Q: What does B2GP-PLYP-D3(BJ)//ωB97X-D3(BJ) give for gaseous CoMe⁻ (quartet, anion of: methylcobalt) (remark: the doublet is spin-contaminated, so the true gap may differ much; a ground state's spin is unsure)?
A: The relative electronic energy of the doublet state (quartet = 0) is -0.17 eV.

Q: What does LAK on r2SCAN geometries give for an In atom (bonded to 5 O; 3.73 Å from the defect) at interstitial H (charge -1; as H on metal; nearest metals Zn at 1.7 Å, Zn at 1.7 Å, Ga at 3.3 Å, Zn at 3.5 Å and In at 3.7 Å) in amorphous InGaZnO4 of low density (5.53 g/cm³) (remark: such values missed their lab check, which had only other elements; a learned potential made the glass; usually not the lowest form at this charge; the sign means little, as η is near 1)?
A: The ¹¹⁵In C_Q is -155 MHz.

Task: estimate the r2SCAN+rVV10 result for a C atom (in C2H5; bonded to 2 H and C, and to 3 Mo of the surface) of reacted EtI (split into C2H5 (on Mo) and I (on Mo)) on bare Mo(110) (coverage 0.89 per nm²) (remark: other products may be lower).
Answer: C–H bond length 1.13 Å, carbon–carbon bond length 1.52 Å, length of the shortest bond from carbon to surface molybdenum 2.33 Å, max. C-Mo bond length (adsorbate-substrate) 2.44 Å and perpendicular height above the outermost heavy atom of the adsorbate-free substrate 1.8 Å

Q: What does HSE06 + Boltzmann transport with a constant relaxation time give for rhombohedral YMo6Se8 (R-3, no. 148) (after r2SCAN structural relaxation) (remark: the same calculation in r2SCAN missed its lab check on Hall coefficients for a constant mean free path; the mean Hall coefficient's sign depends on the scattering that is assumed; so anisotropic that a polycrystal's value can lie far from the mean)?
A: The ordinary R_H at 295 K (H ∥ a, low-field limit, negative if electron-like) is 14.0 ×10⁻¹⁰ m³/C, the initial slope dρ_H/dB of the ordinary Hall resistivity at 295 K for B ∥ c (negative if electron-like) is -36.4 ×10⁻¹⁰ m³/C and the directionally averaged low-field Hall coefficient R_0 at T = 295 K is -2.81 ×10⁻¹⁰ m³/C.

Task: estimate the r2SCAN on r2SCAN+rVV10 geometries result for an F atom (in F5W; bonded to W; accepting an H bond from O; one of 4 alike) of the adsorbed product of the step O-H* + WF6 → O-WF5* + HF on hydroxylated α-Al2O3(0001), with 15.3 bridging OH per nm² (coverage 0.73 per nm²) (remark: the product may have lower forms).
Answer: net Bader charge of the fluorine atom in the ground state -0.64 e, atoms-in-molecules (AIM) charge on F with the core vacancy present and its charge counted 0.04 e, number of electrons gained by the adsorbate on core-hole formation from Bader analysis, which overestimates the charge transfer 0.19 and range (max − min) of F 1s shifts over like atoms in the initial-state approximation 0.09 eV

Q: What does binary-encounter-Bethe (BEB) theory on Hartree-Fock orbitals with an ωB97M-V threshold give for gaseous AsH2(OH) (name: hydroxyarsine) (remark: not checked against measurements)?
A: The total cross section for ionization by electron impact at 12 eV is 0.259 Å², the total cross section for ionization by electron impact at 15 eV is 0.943 Å², the total cross section for ionization by electron impact at 20 eV is 2.31 Å², the total cross section for ionization by electron impact at 30 eV is 4.26 Å², the total cross section for ionization by electron impact at 50 eV is 5.78 Å² and the total cross section for ionization by electron impact at 70 eV is 6.09 Å².

Q: What does ωB97M-V/SMD//B3LYP-D4 give for HCl attack on a Si(OH)2F-OSi(OH)3 cluster representing SiO2 with Si–O bond rupture in aqueous medium (3 additional explicit water molecules, 1 M preassociated etchant, associative pathway) (remark: this method missed its lab check)?
A: The Δ‡G at 25 °C (greatest increase from the reactants or any preceding local minimum) is 80.3 kJ/mol and the base-10 logarithm of the per-bond Eyring rate in s⁻¹ at 25 °C and a pre-associated etchant concentration of 1 mol L⁻¹ is -1.3.

Q: What does r2SCAN+rVV10 give for perovskite SrHfO3 with 1 Ga for Hf and 1 interstitial H in 8 formula units (lowest arrangement found, stress-free, space group P1, pseudocubic axes a ≤ b ≤ c) (remark: this method missed its lab check)?
A: The frequency of the soft mode polarized along a is 215 cm-1, the soft-mode frequency along the b axis is 204 cm-1, the c-axis soft-mode frequency is 209 cm-1, the a-axis soft-mode contribution normalized to the a-axis ionic dielectric constant is 0.08, the proportion of the ionic dielectric response along b arising from the soft phonon is 0.10 and the soft-mode dielectric strength normalised to the sum over all polar phonons (E ∥ c) is 0.09.